Formula & Symmetry & Theory & r2SCAN-calculated gap including spin-orbit effects [eV] \\
\hline
triclinic BaF8MgZn2 & P-1 & r2SCAN+SOC & 5.11 \\